Calculated properties

DFT (r2SCAN) predicts that Sn8AuCuNi2 (I4/mmm) has a formation energy of -0.03 eV per atom.

SCAN+rVV10 gives ReNbS3Se (P3m1) (remark: doubtful: the cell isn't fully relaxed) a formation energy of -0.75 eV per atom.

DFT (LDA) predicts that Sc5Co4Ni (P4/mmm) (remark: doubtful: it includes the strain energy of another functional's geometry) has a formation energy of -0.40 eV per atom.

PET-MAD-S 1.6 (machine-learned potential) predicts that Al2ScSi2 (P-3m1) has a formation energy of -0.33 eV per atom.

SevenNet-0 (machine-learned potential) gives CoNiCu (P4mm) a formation energy of 0.11 eV per atom.

MACE-MPA-0 (machine-learned potential) gives Ti2HfGeO8 (P2/m) a formation energy of -2.94 eV per atom.

hybrid DFT (HSE06) predicts that V6RhPd (Pm-3) has a formation energy of -0.30 eV per atom.

r²SCAN+D3(BJ) gives HfK2TeO6 (Fm-3m) a formation energy of -2.35 eV per atom.

DFT-PBEsol gives ZnPtSr2N (P4/mmm) a formation energy of -0.47 eV per atom.

LAK predicts that PdNi5Ti2 (C222) (remark: doubtful: it includes the strain energy of another functional's geometry) has a formation energy of -0.27 eV per atom.

MACE-MPA-0 (machine-learned potential) predicts that Ga2Cu2Ge (P-3m1) has a formation energy of 0.04 eV per atom.

TPSS predicts that Sr3BaBr4I4 (I4mm) (remark: doubtful: it includes the strain energy of another functional's geometry) has a formation energy of -2.08 eV per atom.